A Si dopant on a B site next to a N monovacancy (Si_B–V_N) in c-boron nitride (lowest-energy structure taken separately for each charge) was studied in DFT-HSE06 (remark: not checked against measurements), where its (1+/0) thermodynamic transition level above the valence band edge equals 2.85 eV, its pressure derivative of the (+1/0) level position above the valence-band maximum equals -4 meV/GPa and its rate of change with pressure of E_C − E_T for the (+1/0) level equals 7 meV/GPa. Within rev-vdW-DF2, Mo in place of one Si atom 4.5 Å below the Mo/Si-terminated tetragonal MoSi2(110) surface is found to have a signed vertical distance of Mo above the clean slab's top atoms of -4.23 Å, an off-centre displacement of the molybdenum atom of 0.32 Å, an interatomic distance between Mo and the closest other Mo of 2.49 Å, a nearest-neighbor Mo–Si distance of 2.53 Å, a Bader net atomic charge Q(Mo) of 0.31 e and a greatest distance moved by a host atom of 0.18 Å. Within DFT-r2SCAN, an O atom (bonded to 2 In and 2 Ga; 2.96 Å from the defect) at interstitial H (charge +1; as a hydroxyl; nearest metals Ga at 2.3 Å, In at 2.6 Å, Ga at 2.7 Å, In at 2.9 Å and In at 2.9 Å) in amorphous indium-gallium oxide (1:5 In:Ga) (remark: such values missed their lab check; a learned potential made the glass) is found to have a ¹⁷O QCC (C_Q) of -4.36 MHz and an asymmetry parameter of the nuclear quadrupole interaction of 0.18. Within HISS, a Si monovacancy (V_Si) in zircon (ZrSiO4) (spin-polarized, total moment 2 μB at charge state 0 and 1 μB at charge state -1) (remark: the same atoms are lower as another defect; such barriers missed their lab check, and real ones can be far lower) is found to have a Marcus electron-capture barrier, q = 0 of 1.34 eV and a Marcus barrier for hole capture in charge state -1 of 0.21 eV. Within harmonic transition-state theory on r²SCAN+rVV10//rev-vdW-DF2, the reaction CH3CHCH2* → CH3CCH2* + H* on Al/Cu-terminated η2-CuAl(001) (axes b < c < a) (remark: the same calculation in rev-vdW-DF2 missed its lab check on barriers) is found to have a log10 of the forward rate coefficient in s⁻¹ at 200 °C of 1.1, a log10 of the forward rate coefficient in s⁻¹ at 300 °C of 3.3, a log10 of the forward rate coefficient in s⁻¹ at 400 °C of 4.8, a 300 °C reverse rate constant per site at unit coverages, log10(k/s⁻¹) of 7.9 and a log10 γ at 300 °C, γ = reaction probability per gas-surface collision of -3.7. A Cu dopant on a Sc site (Cu_Sc) in ScAl (No. 221) was studied in PBEsol on r²SCAN geometries (remark: not checked against measurements; may not be converged with the cell's size), where its Cu impurity formation energy, referenced to bulk Cu and bulk Sc equals 0.84 eV. an N vacancy near the interface of Si3N4 on GaN(1-100) (4.1 Å into the amorphous Si3N4 from interface 2, at a site bonded to 3 Si) was studied in DFT-HSE06 (remark: one site in one model; one charge is only metastable; this method missed its lab check; includes rebonding), where its position of the vertical 0 → +1 level above the top of the valence band of GaN equals 2.13 eV, its relaxation energy after the vertical transition from charge 0 to +1 equals 1.75 eV and its ΔQ = (Σ m_i ΔR_i²)^½ between charge states +1 and 0 equals 6.4 amu^½ Å. w-Zn0.67Mg0.33O with 4.17% In and 2.08% compensating vacancies on the cation sublattice (unstressed, disorder represented by a single Zn29Mg16In2O48 quasirandom cell) was studied in DFT-HSE06 (remark: not checked against measurements; functionals disagree widely), where its k_t^2 equals 34.2 %. A Zn dopant on an Al site (Zn_Al) in wurtzite aluminium nitride (No. 186) (charge +1, spin 1, about Cs symmetry, nucleus: Al with 4 N at 1.87 to 1.91 Å, 1.91 Å from the atom with the most spin, mean of 3 alike) was studied in DFT-HSE06, where its quadrupole coupling constant C_Q(²⁷Al) equals 4.77 MHz, its nuclear quadrupole coupling asymmetry η equals 0.44, its spin-up minus spin-down electron count in the atom's Voronoi cell equals -0.002 electrons, its local s-channel spin population (PAW-sphere projection) equals -0.003 electrons, its N_p↑ − N_p↓ in the atom's PAW sphere equals -0.003 electrons and its d-orbital spin population in the atom's PAW sphere equals 0.003 electrons. Within DLPNO-CCSD(T)/CBS//B3LYP-D4 plus ωB97M-V/SMD solvation, the aqueous-phase scission of the Si-O linkage by HF2⁻ in the Si(CH3)F2-OSiH3 cluster representing an organosilicate low-κ dielectric (associative pathway, 3 additional explicit waters, etchant concentration 1 mol/L) (remark: this method missed its lab check) is found to have a Gibbs free energy of association of the separated reactants into the reactant complex at 25 °C of 30.6 kJ/mol, a first transition-state free energy referenced to the reactants at infinite separation (silicon–fluorine bond formation, 25 °C) of 41.9 kJ/mol, a ΔG(INT1, adduct) at 25 °C relative to separated reactants of 25.3 kJ/mol, a Gibbs free energy change from the separated reactants to the second intermediate, an adduct, at 25 °C of 39.3 kJ/mol and a relative free energy of the product complex (PC) at 25 °C, with the sum of the isolated reactants set to zero of 10.2 kJ/mol. Within PBEsol on HSE06 geometries, Hg on In's site in bixbyite In2O3 (Ia-3) (charge 0, spin 1/2, on the In site with 6 O at a mean 2.19 Å, about C2 symmetry, nucleus: In with 6 O at 2.16 to 2.19 Å, 2.19 Å from the atom with the most spin, mean of 2 alike) (remark: the isotropic part lacks core polarization) is found to have a Fermi contact hyperfine parameter a of ¹¹⁵In of -25.8 MHz and an anisotropic ¹¹⁵In hyperfine interaction constant b (A∥ = a + 2b) of 1.65 MHz. One He atom in amorphous SiOₓ with x = 1.75 (modelled as Si40O70) was studied in transition-state theory on PBE0-D3(BJ) on r²SCAN+rVV10 geometries (remark: not checked against measurements; the glass is a bond-switching model; uncertain by an order of magnitude or more; a real film may be far more permeable), where its base-10 logarithm of the dilute-gas permeability P in mol/(m s Pa) at 25 °C, median across 5 cells equals -17.3, its base-10 logarithm of the dilute-gas permeability P in mol/(m s Pa) at 200 °C, median across 5 cells equals -15.8, its base-10 logarithm of the dilute-gas permeability P in mol/(m s Pa) at 400 °C, median across 5 cells equals -15.0 and its base-10 logarithm of the dilute-gas permeability P in mol/(m s Pa) at 900 °C, median across 5 cells equals -14.2. indium monophosphide (No. 186) (WZ, (0001)[2-1-10] shear loading, other σ_ij = 0) was studied in DFT-r2SCAN, where its stored elastic energy under 1.4% shear deformation equals 0.4 meV per atom, its stored elastic energy under 3.5% shear deformation equals 2.8 meV per atom, its stored elastic energy under 7% shear deformation equals 11.0 meV per atom, its stored elastic energy under 10.5% shear deformation equals 24.5 meV per atom, its stored elastic energy under 14% shear deformation equals 43.0 meV per atom and its stored elastic energy under 17.5% shear deformation equals 65.9 meV per atom. the reaction 3 Hf(N(CH3)2)4(g) + 9/2 N2H4(g) → Hf3N4(s) + 12 CH3NCH2(g) + 15/2 H2(g) + 5 NH3(g) was studied in rev-vdW-DF2 (remark: this method missed its lab check, putting depositions too far uphill), where its ΔE_elec of reaction equals 2.92 eV, its ΔG_rxn (200 °C, each gas at 1 bar) equals -10.63 eV, its ΔG_rxn (300 °C, each gas at 1 bar) equals -12.91 eV and its ΔG_rxn (400 °C, each gas at 1 bar) equals -15.20 eV. Within r²SCAN+rVV10, the band of the W-Cl stretch of Cl bonded to W (one mode per cell) at the reacting site before the step WCl4* → WCl3* + Cl* (earlier: WCl5 dissociates at its bond to Cl) on bare ruthenium (0001) substrate (cell area 1.0 nm²) (remark: not checked against measurements; other bonds also changed, which the equation doesn't show) is found to have an IR intensity per cell from the dynamic dipole normal to the surface of 28 km/mol. Within r²SCAN ΔSCF, a Ga atom (neighbours O at 1.83, 1.85, 1.87 and 1.88 Å; nearest metal Ga at 2.87 Å; 3.97 Å from the defect) at interstitial H (charge +1; as a hydroxyl; nearest metals Ga at 2.3 Å, Ga at 2.4 Å, Ga at 2.6 Å, Zn at 2.6 Å and Zn at 3.0 Å) in amorphous gallium-zinc oxide (2:1 Ga:Zn) (remark: not checked against measurements; a learned potential made the glass; without the cell's charged background, about 0.2 eV higher per unit of positive charge) is found to have a Ga 2p XPS binding energy shift vs. the mean over Ga atoms in the defect-free film of 0.07 eV. A Zn atom (bonded to 4 O; 3.04 Å from the defect) at an O vacancy holding one H (charge +1; as H on metal; the missing O was bonded to 2 In and 1 Zn; nearest metals Zn at 2.0 Å, In at 2.1 Å, In at 2.5 Å, Zn at 2.8 Å and Zn at 3.2 Å) in amorphous indium-zinc oxide (1:5 In:Zn) was studied in LAK on r²SCAN geometries (remark: such values missed their lab check; a learned potential made the glass), where its QCC C_Q for Zn-67 equals 8.7 MHz. Within r²SCAN+rVV10, initially bare Ag(100), after adsorbing 12.0 F per nm² (1.33 nm² cell) (remark: a rebuilt layer, which a real surface needn't reach; from a provisional projection) is found to have an ICOHP prior to modification, averaged over the intact Ag–Ag back bonds of a lifted surface Ag that ends up bound to 5 added F of -0.77 eV and an ICOHP averaged over the remaining back bonds to Ag after the modification step, for a lifted surface Ag bonded to 5 of the added F atoms of -0.14 eV. The band of the rock of CH3 bonded to C (mixed with the rock of CH3 bonded to N; rock of CH2 bonded to C and N; the higher in wavenumber of 2 such; one mode per cell) at the reacting site after the step Hf(NEtMe)4 → Hf(NEtMe)3* + NEtMe* on clean p(2×2)-reconstructed Si(100) surface with asymmetric dimers (cell area 1.2 nm²) was studied in rev-vdW-DF2 (remark: the product may have lower forms), where its harmonic normal-mode frequency equals 1191 cm⁻¹. Cr on free-standing pristine 1L 1H-WSe2 under +6% biaxial strain (tensile) was studied in HSE06+rVV10 on r²SCAN+rVV10 geometries (remark: the same calculation in r2SCAN+rVV10 missed its lab check; the top is a crossing of two electronic states), where its transition-state energy relative to the isolated atom, for passage through the sheet equals -0.31 eV. An O atom (bonded to 2 In, 1 Ga and 1 Zn; 3.25 Å from the defect) at an O vacancy with one H 2.9 Å away (charge -1; as H on metal; the missing O was bonded to 2 In and 2 Ga; the metals nearest to the vacant site are Zn at 0.9 Å, In at 2.2 Å, In at 2.4 Å, Ga at 2.6 Å and Zn at 3.4 Å) in amorphous multicomponent oxide with In, Ga and Zn cations in a mole ratio of 2:3:1 was studied in HSE06 on r²SCAN geometries (remark: such values missed their lab check; a learned potential made the glass; metals trap two of the electrons, and in HSE06 such forms are almost never as stable as charge +1), where its ¹⁷O QCC (C_Q) equals -3.53 MHz. Within r²SCAN ΔSCF on r²SCAN+rVV10 geometries, an O atom (in C5H5F3O2; bonded to H and C; donating an H bond to O) of reacted trifluoroacetylacetone (enol) (turned into C6H8F3O2 (with CH3 from the slab, on Si)) on α-cristobalite SiO2 (101) with a trimethylsiloxy grafting density of 2.4 nm⁻² and a surface OH density of 2.4 nm⁻² (coverage 0.61 × 10¹⁴ cm⁻²) (remark: not checked against measurements; one of several forms of this termination; other products may be lower) is found to have a core-level O 1s binding-energy shift (relative to O bonded to H and C in gaseous Htfac) of -1.44 eV, an initial-state part of the O 1s shift (relative to O bonded to H and C in gaseous Htfac) of -0.99 eV and a final-state (screening) part of the O 1s shift (relative to O bonded to H and C in gaseous Htfac) of -0.45 eV. Within DFT-HSE06, W on Hf's site next to a vacancy of O in monoclinic HfO2 (P21/c) (on the O site with 3 Hf neighbours at a mean 2.08 Å, net spin 1 μB at charge +3 and 2 μB at charge +2) (remark: the spin is unsure; the pair isn't bound at some charges) is found to have a ΔQ in the one-dimensional configuration coordinate diagram (+3/+2) of 2.18 amu^½ Å and a maximum displacement of any atom between the q = +3 and q = +2 geometries of 0.14 Å. Within rev-vdW-DF2//r²SCAN+rVV10, the etch step CHF3(g) → CF (on 3 Ta) + F (on 1 Ta) + F (on 3 Ta) + H (on 1 Ta), where that H hasn't left its own atom, but only leans on the surface (CHF3 breaking its C-F bond) on θ-TaN(0001) with Ta termination, bare (0.89 nm² surface cell) (remark: not checked against measurements; a structure isn't fully relaxed; its electronic state is in doubt; the surface is metastable, as it has a lower form) is found to have an energy barrier from the adsorbed state of 0.70 eV, a saddle-point energy relative to the separated reactants of 0.59 eV, an activation barrier in the reverse direction of 5.46 eV and a highest overall barrier between any state and a later state on the energy profile of 0.70 eV. Within DD-RSH-CAM, a Na dopant on an Al site (Na_Al) in ordered In0.25Al0.75P (No. 215) (alloy with an ordered atomic arrangement) (remark: a charge may not be stable) is found to have a most positive stable charge state of 4 e. the gas-phase proton-transfer reaction TaHI4 + H2 → TaH2I3 + HI was studied in PW6B95-D3(BJ)//ωB97X-D3(BJ) (remark: the same calculation in ωB97M-V missed its lab check on transition metals' reaction enthalpies), where its H(products) − H(reactants) at 298 K equals 130.0 kJ/mol. A Mg dopant on a Ti site next to a N dopant on an O site (Mg_Ti–N_O) in anatase titanium(IV) oxide (No. 141) (charge 0, spin 1/2, about Cs symmetry, nucleus: O with 1 N at 1.36 Å and 3 Ti at 2.06 to 2.60 Å, 1.36 Å from the atom with the most spin) was studied in r²SCAN on HSE06 geometries, where its quadrupolar coupling constant χ of oxygen-17 equals -10.2 MHz and its spin-up minus spin-down electron count in the atom's Voronoi cell equals 0.290 electrons. Within ωB97M-V/SMD//B3LYP-D4, the reaction of HF with Zr(OH)3–OZr(OH)3 (model compound for ZrO2) that cleaves the Zr–O linkage in aqueous solution (1 explicit waters added, 1 mol/L etchant, incoming group attaches to the metal first) (remark: this method missed its lab check; rough, as its top isn't a saddle; the metal has fewer neighbors than in many solids, so may react far more easily than its film; the metal may hold too few waters; ωB97M-V's barriers on metals are below measured ones; forms with a further bridge, which can be much lower, were left out) is found to have a gas-phase electronic component of the free-energy barrier at 25 °C of 43.3 kJ/mol, an implicit-solvent correction to the activation free energy at 25 °C of 23.0 kJ/mol, a vibrational zero-point term in the activation Gibbs energy at T = 25 °C of -7.0 kJ/mol, a thermal contribution to the activation enthalpy (excluding zero-point energy) at 25 °C of -0.5 kJ/mol and a -TΔS term in the Gibbs free energy barrier at 25 °C of -2.3 kJ/mol. An O atom (bonded to 3 In and 1 Zn; 2.58 Å from the defect) at interstitial H (charge -1; as a hydroxyl; nearest metals Zn at 2.1 Å, Zn at 2.4 Å, In at 2.7 Å, In at 2.8 Å and In at 2.9 Å) in amorphous indium-zinc oxide (2:1 In:Zn) was studied in LAK on r²SCAN geometries (remark: such values missed their lab check; a learned potential made the glass; it may ionize in a larger cell; metals trap two of the electrons, and in HSE06 such forms are almost never as stable as charge +1), where its ¹⁷O QCC (C_Q) equals 1.28 MHz. SiH2I adsorbed on Si-terminated NbSi2(10-12) precovered with 9.1 Cl per nm² (1.53 nm² cell) was studied in rev-vdW-DF2 (remark: this method missed its lab check on clean surfaces; the surface itself rearranges; the layer rearranges into a higher form than its reference, and a lower one may exist; a bond is so stretched that an adsorbate may be little more than its pieces; the layer has a lower arrangement that the search missed; the search may have missed a lower arrangement of the layer; may include a further rebuilding of the surface; the clean surface was searched harder than the layer), where its adsorption energy difference from the bare surface (positive if weaker) equals 1.13 eV. Within harmonic transition-state theory on rev-vdW-DF2, SiFI3* → SiI3* + F* on the Si/Ti-terminated C54-TiSi2(131) surface (lattice parameters a < b < c) (remark: this method missed its lab check on barriers; an adsorbate has partly split; close to its periodic image, so may depend on the cell's size; the path may rise further; it probably has a faster way to split; only an estimate, as no saddle converged) is found to have a log10 of the forward rate coefficient in s⁻¹ at 200 °C of 5.7, a log10 of the forward rate coefficient in s⁻¹ at 300 °C of 6.9 and a log10 of the forward rate coefficient in s⁻¹ at 400 °C of 7.7. Within RPBE, the Σ3 (112)[1-10] symmetric tilt CSL boundary in CsCl-type RhAl with Rh substituted by Ag (1 solute atom per 0.87 nm²) (remark: not checked against measurements) is found to have an E_seg at the most stable segregation site, relative to a substitutional site in bulk RhAl (negative if bound) of -0.90 eV.